- Co3Pd in No. 139, (100)-oriented surface, t_film = 7.2 Å: r2SCAN+rVV10 N(E) within ~0.2 eV of EF 0.744 states/eV per atom, DOS spin polarization near EF -69.98 %, largest atomic spin magnetic moment 2.132 Bohr magnetons
- MnP-type PdGe in Pnma, (110) surface, 7.6 Å film: SOGGA (remark: doubtful) N(E) within ~0.2 eV of EF 0.438 states/eV per atom
- AuAg4Sn, thin (010)-oriented layer, ≈9-Å-thick layer with the outermost Sn substituted by Sb, indices in the ordered crystal's lattice basis: HSE06 hybrid DFT (remark: doubtful) N(E) within ~0.2 eV of EF 0.343 states/eV per atom
- NbW2 in No. 65, (010)-oriented surface, t_film = 13.5 Å: SOGGA N(E) within ~0.2 eV of EF 0.677 states/eV per atom
- VPdTe4 in Cm, sheet, 1 layer: rVV10 N(E) within ~0.2 eV of EF 0.683 states/eV per atom, DOS spin polarization near EF 38.23 %, largest atomic spin magnetic moment 1.028 Bohr magnetons
- Zr2InN in No. 63, (001)-oriented surface, t_film = 6.9 Å: DFT (PBEsol) N(E) within ~0.2 eV of EF 0.714 states/eV per atom
- CrMoCN in P-3m1: HSE06 hybrid DFT N(E) within ~0.2 eV of EF 0.303 states/eV per atom
- Ru3RhPt2 in No. 156, (11-20)-oriented surface, t_film = 8.1 Å: HSE03 N(E) within ~0.2 eV of EF 1.110 states/eV per atom
- CaMgAuIn in No. 36: DFT (PBEsol) N(E) within ~0.2 eV of EF 0.431 states/eV per atom, VRH shear modulus G 23.54 GPa, E_VRH 62.14 GPa, Poisson's ratio (Voigt–Reuss–Hill average) 0.320, longitudinal sound speed in the polycrystalline material 3.613 km s⁻¹, transverse sound velocity vt of the polycrystalline aggregate 1.859 km s⁻¹
- CaRh2GaSi in No. 107, (100)-oriented surface, t_film = 4.1 Å: HSE06 hybrid DFT N(E) within ~0.2 eV of EF 0.624 states/eV per atom
- NiAgIn2 in No. 44: DFT (PBEsol) N(E) within ~0.2 eV of EF 0.420 states/eV per atom, ⟨vF⟩ 7.611 10⁵ m/s, VRH shear modulus G 36.43 GPa, E_VRH 96.23 GPa, Poisson's ratio (Voigt–Reuss–Hill average) 0.321, longitudinal sound speed in the polycrystalline material 3.915 km s⁻¹
- Pt5Ag6 in C2/m, (100) surface, 9.1 Å film: HSE12 N(E) within ~0.2 eV of EF 0.327 states/eV per atom
- LaRhSiN in P4/nmm, (100) surface, 7.9 Å film: HSE06 hybrid DFT N(E) within ~0.2 eV of EF 0.245 states/eV per atom
- BaAuSn in No. 194, (11-20)-oriented surface, t_film = 9.4 Å: r2SCAN meta-GGA N(E) within ~0.2 eV of EF 1.038 states/eV per atom
- Ag2In2Sn in P4/mbm, (101) surface, 6.1 Å film: r2SCAN+SOC (remark: doubtful) N(E) within ~0.2 eV of EF 0.342 states/eV per atom
- Ru5Ni in R32, (10-10) surface, 8.0 Å film: DFT (PBEsol) N(E) within ~0.2 eV of EF 1.450 states/eV per atom